rev-vdW-DF2//r²SCAN+rVV10 gives bis(ethylcyclopentadienyl)ruthenium adsorbed on a full inhibitor layer of hexanethiol (bound by HexSH → C6H13S* + ½ H2; 6.1 per nm²) on Cu (111), bare (1.48 nm² supercell) (remark: not checked against measurements) a non-dissociative adsorption energy (negative if bound) of -0.38 eV.

ωB97M-V//r²SCAN+rVV10 gives (cyclopentadienyl)tris(dimethylamido)hafnium adsorbed on a full inhibitor layer of butanoic acid (bound by nPrCOOH + OH* → C4H7O2* + H2O; 3.4 per nm²), less one molecule per cell, on amorphous SiO₂ with 4.1×10¹⁴ OH/cm² (1.45 nm² supercell) (remark: not checked against measurements; one patch of a glass that a learned potential made; the slab has a lower form) a non-dissociative adsorption energy (negative if bound) of -1.31 eV.

rev-vdW-DF2//r²SCAN+rVV10 gives HfCl4 adsorbed on a full inhibitor layer of HCOOH (bound by HCOOH → CHO2* + ½ H2; 7.4 per nm²), less one molecule per cell, on W (110), bare (1.48 nm² supercell) (remark: not checked against measurements) a non-dissociative adsorption energy (negative if bound) of -1.55 eV.

HSE06-D3(BJ)//r²SCAN+rVV10 gives bis(cyclopentadienyl)dimethylhafnium adsorbed on a full inhibitor layer of bis(dimethylamino)dimethylsilane (bound by SiMe2(NMe2)2 + H* → SiC4H12N* + C2H7N; 1.7 per nm²), less one molecule per cell, on amorphous HfO₂ with 6.7×10¹⁴ OH/cm² (1.19 nm² supercell) (remark: not checked against measurements; one patch of a glass that a learned potential made) a non-dissociative adsorption energy (negative if bound) of -1.44 eV.

RPBE//r²SCAN+rVV10 gives tricarbonyl(1,3-cyclohexadiene)ruthenium adsorbed on bare Ru(0001) (1.01 nm² cell) (remark: not checked against measurements) a non-dissociative adsorption energy (negative if bound) of -1.04 eV.

r²SCAN+rVV10 gives HfCl4 adsorbed on a full inhibitor layer of butyltrihydroxysilane (bound by Si(nBu)(OH)3 + NH2* → SiC4H11O3* + NH3; 3.4 per nm²) on amorphous Si₃N₄, surface groups: 4.3 NH₂/nm² + 4.3 NH/nm² (1.16 nm² supercell) (remark: not checked against measurements; includes a rearrangement of the surface; it binds more strongly between the inhibitors; one patch of a glass that a learned potential made; the slab has a lower form) a non-dissociative adsorption energy (negative if bound) of -1.06 eV.

RPBE//r²SCAN+rVV10 predicts that tetrakis(dimethylamido)hafnium adsorbed on TiN(111), with a full layer of O in the places of the next N, and H on one O in three (0.93 nm² cell) (remark: not checked against measurements; a lower, reacted state exists) has a non-dissociative adsorption energy (negative if bound) of 0.26 eV.

HSE06-D3(BJ)//r²SCAN+rVV10 gives aniline adsorbed on amorphous Al2O3 with 7.2 F per nm² (1.11 nm² cell) (remark: not checked against measurements; includes a rearrangement of the surface; one patch of a glass that a learned potential made; the slab has a lower form) a non-dissociative adsorption energy (negative if bound) of -2.12 eV.